(101)-oriented alpha-cristobalite SiO2 with 4.9 Q3 Si-OH surface sites per nm², band of the O-H stretch of OH bonded to Si (one mode per cell) at the reacting site before the step O-SiMe3* + SiCl4 → O-SiCl3* + SiMe3Cl (earlier: SiMe3(NMe2) binds at O-H and loses NMe2 as HNMe2), cell covering 1.6 square nanometres / GGA-PBEsol / average bond length for the stretching mode: 0.975 Å